Crystal, System, Method, Remark, Result
Imma NiFe2O4(100) [spinel (110)]/Fd-3m CoAl2O4(110) junction, -, r²SCAN+rVV10 with HSE06 band edges, -, VBO (NiFe2O4 − CoAl2O4) 0.00 eV; CBO (NiFe2O4 − CoAl2O4) -2.57 eV
"Ge substituting for Al, Ga or In at the In0.5Al0.5P/In0.5Ga0.5P(001) interface", 2D concentration of 1.55×10¹⁴ atoms per cm², DFT-r2SCAN, -, ΔE_seg (In0.5Ga0.5P bulk → interface) 0.01 eV; ΔE_seg (In0.5Al0.5P bulk → interface) -0.01 eV; impurity energy difference (In0.5Al0.5P bulk minus In0.5Ga0.5P bulk) 0.02 eV
P63/mmc Zr(0001) grown on I41/amd NbBO4(100), -, r²SCAN+rVV10, -, minimum atom–atom distance between film and substrate 2.22 Å; interface dipole -0.53 eV
vertical MoS2/GaSe heterostructure of monolayers, -, r²SCAN+rVV10, -, E_bind 14.73 meV/Å^2; interlayer spacing 3.506 Å; interface dipole 0.074 eV
P-4m2 AlInP2(100) [zincblende (110)] grown on Im-3 IrP3(110), -, r²SCAN+rVV10, -, work of separation 2.03 J m-2; minimum atom–atom distance between film and substrate 2.18 Å; interface dipole 0.34 eV
"crystalline Ni3Pt on amorphous ZrO2, interfacial oxygen 7 nm⁻²", -, r²SCAN with HSE06 band edges, a learned potential made the glass; doubtful, ΦBp 2.11 eV
Fm-3m PtIn2(110) grown on P42/mnm TiO2(110), -, r²SCAN+rVV10, this method failed a lab check: work of separation, work of separation 0.92 J m-2
P-6m2 MoP(10-10) grown on P42/mnm FeF2(001), -, r²SCAN+rVV10, this method failed a lab check: work of separation, work of separation 1.52 J m-2
Al-terminated LiAlO2(101) (γ-LiAlO2 structure)/NiAl(110) interface, -, r²SCAN+rVV10, this method failed a lab check: a work of adhesion's change between two substrates, work of separation 1.40 J m-2; work of adhesion (capped at twice the metal surface energy) 1.40 J m-2; angle of contact 107 degrees
O_i at the Ge/Si(110) heterointerface, 2D concentration of 1.59×10¹⁴ atoms per cm², DFT-r2SCAN, -, segregation energy relative to bulk silicon -0.03 eV; segregation energy relative to bulk germanium -1.59 eV; impurity energy in bulk germanium relative to bulk silicon 1.56 eV; impurity-induced band-offset change (Ge minus Si) 0.00 eV
R-3c LaAlO3(11-20) grown on I-43d Bi4Si3O12(110), -, r²SCAN+rVV10, -, work of separation 1.27 J m-2; minimum atom–atom distance between film and substrate 2.02 Å; interface dipole 0.81 eV
vertical WSSe/WSe2 heterostructure of monolayers, -, r²SCAN+rVV10 with HSE06 band edges, -, CBO (WSSe − WSe2) 0.194 eV
P-3m1 ZrTe2(0001)/I-42d ZnSiAs2(110) interface, -, r²SCAN+rVV10 with HSE06 band edges, this method failed a lab check: a barrier's change between two metals on one substrate, ΦBn 1.20 eV; ΦBp 0.49 eV
Al in place of Ga at the interface of Au(001) on GaAs(001), 1.56×10¹⁴ per cm², DFT-HSE06, an idealized interface; the same calculation in r2SCAN failed its lab check on Si and Ge, ΔE_seg (GaAs bulk → interface) -0.12 eV
Pnna GeAsSe(001) grown on Fm-3m SnTe(100), -, r²SCAN+rVV10, -, work of separation 0.31 J m-2; minimum atom–atom distance between film and substrate 3.39 Å; interface dipole 0.00 eV
AlGaAs2(001) with a PtSb overlayer, -, r²SCAN with HSE06 band edges, this method failed its lab check, ΦBn 0.92 eV; ΦBp 0.82 eV
R-3m Ba2NF(10-11) on R-3m BaGeF6(01-12), -, r²SCAN+rVV10, -, work of separation 0.64 J m-2; minimum atom–atom distance between film and substrate 2.46 Å; interface dipole -1.28 eV
junction between La0.5Bi0.5Al0.5Sc0.5O3 and BiScO3 on BiScO3(001), -, a dielectric-dependent hybrid + spin-orbit coupling, -, VBO (La0.5Bi0.5Al0.5Sc0.5O3 − BiScO3) -0.406 eV; calculated energy gap of La0.5Bi0.5Al0.5Sc0.5O3 3.984 eV; calculated energy gap of BiScO3 3.488 eV
AlGaAs2(001) with a RuSb overlayer, -, DFT-r2SCAN, -, interface energy E_int 0.87 J m-2
P63/mmc Ti2AlN(0001) on P6322 SrTa4O11(11-20), -, r²SCAN+rVV10, this method failed a lab check: work of separation, work of separation 2.56 J m-2
Ge(001) with a ScCo overlayer, -, r²SCAN with HSE06 band edges, this method failed its lab check, ΦBn 0.33 eV; ΦBp 0.32 eV
Pm-3m NdCd(111) on C2/c ZnSiO3(100), -, r²SCAN+rVV10, -, minimum atom–atom distance between film and substrate 2.41 Å; interface dipole -0.08 eV
R32 Ni3S2(10-11)/I4/mmm Ca4P2O(001) interface, -, r²SCAN+rVV10 with HSE06 band edges, this method failed a lab check: a barrier's change between two metals on one substrate, ΦBn 1.31 eV; ΦBp 0.72 eV
Pd(111) on B2O3(01−11) (trigonal boria structure), -, r²SCAN+rVV10, this method failed a lab check: a work of adhesion's change between two substrates, work of separation 0.46 J m-2; work of adhesion (capped at twice the metal surface energy) 0.46 J m-2; angle of contact 139 degrees